DFT-PBEsol run on MgHgSe2 (I-42d), neutral Mg-site vacancy (V_Mg), 32-atom cell, from the pure elements finished: formation enthalpy = 4.44 eV
hybrid DFT (HSE06) run on alpha-cristobalite GeO2, Se dopant on a Ge site (Se_Ge), 1 in 8 finished: a-axis length = 4.962 Å, lattice parameter c = 7.640 Å, average distance from the impurity site to the 4 nearest atoms = 1.823 Å, volumetric strain based on volume per atom = -0.090 %